Formula  System  Functional  Remark  Minimum harmonic wavenumber among the band's modes [1/cm]  Harmonic wave number of the uppermost mode in the band [1/cm]
hydroxylated (101) face of α-cristobalite SiO₂ with 4.9 OH nm⁻² present as single silanols  band of the umbrella of CH3 bonded to N (6 modes per cell) at the reacting site before the step O-Mo(NMe2)3* → O-MoH(NMe2)2* + MeN=CH2 (earlier: Mo(NMe2)4 binds at O-H and loses NMe2 as HNMe2), cell covering 1.6 square nanometres  r2SCAN+rVV10  such values missed their lab check in r2SCAN+rVV10  1405  1449